Task: estimate the r2SCAN result for neutral interstitial O in WC-type ZrSe (periodic cell with 54 atoms).
Answer: maximum change in position of a host atom 0.113 Å

Q: What does PBEsol give for neutral interstitial F in triclinic Pb₆SSe₂Te₃ [P1] (periodic cell with 24 atoms)?
A: The maximum change in position of a host atom is 0.269 Å.

Q: What does r2SCAN give for a neutral Kr interstitial in Au3Ag12In [P4/mmm] (32-atom cell)?
A: The maximum change in position of a host atom is 0.990 Å.

Task: estimate the r2SCAN result for neutral interstitial Li in trigonal CsLaPbF₆ [P3] (periodic cell with 27 atoms).
Answer: maximum change in position of a host atom 1.113 Å

Q: What does r2SCAN give for a neutral Cs interstitial in trigonal CsMnVCl₆ [P312] (periodic cell with 27 atoms)?
A: The maximum change in position of a host atom is 0.435 Å.

Task: estimate the r2SCAN result for neutral interstitial F in monoclinic Ge₅Si₂C [Pm] (periodic cell with 32 atoms).
Answer: maximum change in position of a host atom 0.068 Å

Q: What does r2SCAN give for neutral interstitial H in trigonal Al₃P₂As [P3m1] (periodic cell with 24 atoms)?
A: The maximum change in position of a host atom is 0.597 Å.

Task: estimate the PBEsol result for a neutral Bi interstitial in trigonal CsMnBiCl₆ [P312] (periodic cell with 27 atoms).
Answer: maximum change in position of a host atom 1.916 Å